[GGA-PBEsol] Ag1 Ga1 Hf1 [P-6m2]: lowest optical phonon at the zone centre (negative if imaginary) = 82.99 cm⁻¹
[GGA-PBEsol] Cr1 Mo1 Ru1 Zr1 [P4mm]: lowest optical phonon at the zone centre (negative if imaginary) = 108.5 cm⁻¹
[r²SCAN] AgHg2GaS4 [I-42m], +2% biaxial strain in the (001) plane, other dimensions held: lowest optical phonon at the zone centre (negative if imaginary) = 25.54 cm⁻¹
[r²SCAN] Ag2PbO2 [C2/c], -1.2% biaxial strain in the (010) plane: lowest optical phonon at the zone centre (negative if imaginary) = 36.48 cm⁻¹, mean electronic relative permittivity = 6.852, long-wavelength refractive index (mean over directions) = 2.618
[rVV10] Bi1 S6 Sb3 [Cm], at a pressure of 1 GPa: lowest optical phonon at the zone centre (negative if imaginary) = 48.77 cm⁻¹
[r²SCAN] Hg2ZnSSe2 [Imm2]: lowest optical phonon at the zone centre (negative if imaginary) = 19.96 cm⁻¹
[SevenNet-l3i5 (machine-learned potential)] CuZn2Ge [P63/mmc]: lowest optical phonon at the zone centre (negative if imaginary) = 35.77 cm⁻¹
[LDA] Hg1 Pb2 Sn1 Te4 [P4mm]: lowest optical phonon at the zone centre (negative if imaginary) = 11.65 cm⁻¹